(dimethylamino)trimethylsilane adsorbed on methylated a-SiO₂ (SiOCH model) with 2.8 Si-CH₃ and 1.4 OH per nm² (surface cell area 1.45 nm²) was studied in transition-state theory on rev-vdW-DF2//r2SCAN+rVV10 (remark: not checked against measurements; one patch of a glass that a learned potential made; the slab may have a lower form), where its Arrhenius activation energy of molecular desorption (250 °C) equals 0.69 eV, its log10 of the rate constant of molecular desorption in s⁻¹ (150 °C) equals 9.9, its log10 of the rate constant of molecular desorption in s⁻¹ (250 °C) equals 11.5 and its log10 of the rate constant of molecular desorption in s⁻¹ (350 °C) equals 12.6. Within transition-state theory on optB88-vdW//r2SCAN+rVV10, bis(ethylbenzene)molybdenum adsorbed on a full inhibitor layer of bis(dimethylamino)dimethylsilane (bound by SiMe2(NMe2)2 → SiC6H17N2* + ½ H2; 2.0 per nm²), less one molecule per cell, on bare Mo(110) slab (supercell area 1.54 nm², p_gas = 10 Pa) (remark: not checked against measurements; a structure isn't fully relaxed; with estimated vibrations) is found to have a log10 of the equilibrium fractional coverage by the intact molecule, ignoring reactions (250 °C) of 0.0. a (101̄0)-cut slab of B4 (wurtzite, P63mc) AlN with 6 cationic layers and vacuum on both sides (2×1 slab model with a 31 Å² cross section, 2 NH₃ added to each of its two faces) was studied in r2SCAN+rVV10 (remark: the same calculation in HSE06 missed its lab check; sensitive to the arrangement of H; the k-mesh can miss a band edge), where its ionisation energy (from the bulk band edge, mean of both faces) equals 5.95 eV. A Ga vacancy defect in InGaZnO₄ in P2/m, no. 10 (no cation disorder, net spin moment 0 μB in charge state -1 and 1 μB in charge state -2, charge state -1 being a metastable configuration) was studied in HSE06 hybrid DFT (remark: one charge is never the lowest (negative U); the same atoms are lower as another defect; a lower electronic state was found; other motions may carry the capture; the carrier changes its orbital on the way; such barriers missed their lab check, and real ones can be far lower), where its Marcus capture barrier (electron capture at charge -1) equals 1.58 eV. Within r2SCAN meta-GGA, Na_i in amorphous TeO₂ (defect charge +1, ensemble average over cells) (remark: a learned potential made the glass) is found to have a Bader charge of Na (at the transition state of migration) of 0.87 e, a net spin moment (at the transition state of migration) of 0 μB, a distance from Na to its nearest atom (at the transition state of migration) of 2.19 Å and a strain energy of the glass (at the transition state of migration) of 1.04 eV. Within DD-PBE0 on HSE06 geometries, a vacancy of O next to a vacancy of O in HfZrO4 in Pc (polar orthorhombic phase, Hf and Zr in alternate (001) planes, charge +1, spin 1/2, on the O site with 1 Hf and 2 Zr at a mean 2.11 Å and the O site with 2 Hf and 2 Zr at a mean 2.19 Å, about C1 symmetry, nucleus: Hf with 6 O at 2.03 to 2.24 Å, 3.91 Å from the atom with the most spin) is found to have a net spin on the atom (in its Voronoi cell) of 0.178 electrons. Within r2SCAN+rVV10, Hf(OiPr)4 adsorbed on Si(100)-(2×1), with one H on each dimer atom (intact molecule, surface coverage 0.42 nm^-2) is found to have a deformation energy of the surface of 0.01 eV, a deformation energy of the adsorbate of 0.03 eV, an interaction energy of the deformed adsorbate and surface of -0.79 eV and a nonlocal dispersion term of the adsorption energy of -0.62 eV. A Zn atom (bonded to 4 O; 3.26 Å from the defect) at an O vacancy (charge 0; the missing O was bonded to 4 Zn; nearest metals Zn at 1.5 Å, Zn at 1.9 Å, Zn at 2.2 Å, Zn at 2.3 Å and Zn at 3.3 Å) in non-crystalline In-Zn oxide of metal composition In:Zn = 1:3 was studied in r2SCAN meta-GGA (remark: not checked against measurements; a learned potential made the glass; includes a lasting rearrangement of the glass; with the core hole its sign may differ), where its initial-state Zn 1s binding-energy shift (relative to its element's mean in the defect-free film) equals -0.33 eV and its initial-state Zn 1s binding-energy shift (relative to the same atom without the defect) equals -0.03 eV. The (210) surface of TiSi in Pnma (outer planes as cut: Si2/Ti2/Ti2/Si2 at depths of 0.0/0.1/0.6/0.8 Å, axes: 6.5 × 3.6 × 5.0 Å) was studied in rev-vdW-DF2 (remark: not checked against measurements), where its surface energy equals 1.76 J/m². Within PBEsol ΔSCF on r2SCAN+rVV10 geometries, a surface Cu atom (bonded to 8 Cu, and to Cl of the adsorbate; level with the adsorbate-free surface's top heavy atom; one of 4 alike) beside reacted MoO2Cl2 (split into ClMoO2 (on Cu) and Cl (on Cu)) on Cu(100) (clean surface) (adsorbed at a surface density of 0.99 × 10¹⁴ per cm²) (remark: its lab check passed, but had no case like this; other products may be lower) is found to have a core-level Cu 2p3/2 binding energy (from the Fermi level, calibrated to one measured line) of 932.54 eV and a core-level Cu 2p3/2 binding-energy shift (relative to the substrate's own line) of -0.27 eV. Within transition-state theory on HSE06-D3(BJ)//r2SCAN+rVV10, the reaction N-H* + HfCl4 → N-HfCl3* + HCl at a full inhibitor layer of benzotriazole (bound by benzotriazole + NH2* → C6H4N3* + NH3; 3.4 per nm²) on a-Si₃N₄ slab terminated by NH₂ (4.3 nm⁻²) and NH (4.3 nm⁻²) (supercell area 1.16 nm², p_gas = 10 Pa) (remark: not checked against measurements; from a constrained structure, not a true saddle; its edge-sharing tetrahedra may be unusually reactive; one patch of a glass that a learned potential made; the slab has a lower form; with estimated vibrations) is found to have a log10 of the rate constant of the reaction from the adsorbed state in s⁻¹ (250 °C) of -7.8. the reaction O2* → 2 O* on Ru(0001) precovered with 2.0 tmm per nm² (1.02 nm² cell, tmm: trimethylenemethane) was studied in r2SCAN+rVV10//rev-vdW-DF2 (remark: the same calculation in rev-vdW-DF2 missed its lab check on clean surfaces' barriers; no saddle, as the path falls straight to the products; the top lies below the separated reactants or products), where its energy of the proposed path's top above the separately adsorbed products equals 3.74 eV. Within r2SCAN meta-GGA, a P substitutional on O in monoclinic HfO₂ (4-fold Hf-coordinated O site, mean distance 2.20 Å, total magnetic moment 0 μB for q = +5 and 1 μB for q = +4, metastable configuration for q = +5) (remark: it has rearranged away from the named sites; one charge is never the lowest (negative U); an unsure charge correction) is found to have a mass-weighted displacement ΔQ between the charge states (+5/+4) of 6.81 amu^½ Å and a largest displacement of an atom between the charge states (+5/+4) of 0.87 Å. Within ωB97X-D3(BJ), gaseous SbH2Cl (name: chlorodihydridoantimony) is found to have a zero-point energy of 0.407 eV. Within r2SCAN meta-GGA, (N₂)_i in a-InGaO (In:Ga = 1:5) (cavity-adjacent position occupied in the 0 charge state by molecular N₂, both N atoms uncoordinated by metal, εF at the CBM, chemical potential taken from N₂ gas) (remark: a learned potential made the glass; not checked against measurements; without dispersion; one site in one model) is found to have a formation energy (charge 0) of 0.94 eV. Interstitial N in NiAl in Pm-3m (under 1 bar of N2, if no compound forms) was studied in r2SCAN+rVV10 on rescaled r2SCAN geometries (remark: not checked against measurements), where its log10 of the solubility in N atoms per host atom (100 °C) equals -23.2, its log10 of the solubility in N atoms per host atom (400 °C) equals -14.7 and its log10 of the solubility in N atoms per host atom (800 °C) equals -10.7.